At the rev-vdW-DF2 level, the surface reaction CF3C(O)CC(CF)O_ads → CF3C(O)CCO_ads + CF_ads over Rh(100) shows a d(C–C) at the saddle point for the bond being cleaved of 2.18 Å, a TS imaginary mode frequency with a frozen slab (absolute value) of 390 cm-1, a net adsorbate charge at the transition state from Bader analysis of -0.98 e and a ZPE correction to the forward barrier of -0.07 eV.